First-principles data

monoclinic ordered Sc0.125Al0.875N (Cm), Cl(i) center, alloy with ordered site occupancies by r2SCAN with HSE06 band edges (remark: a lower state may be missing; not converged with the cell's size; an unsure finite-size correction; the host's gap may be too narrow; the guest may have taken a host atom's site) → (+3/+2) level relative to the valence band maximum 0.83 eV, (+3/+2) level's depth below the conduction band minimum 4.51 eV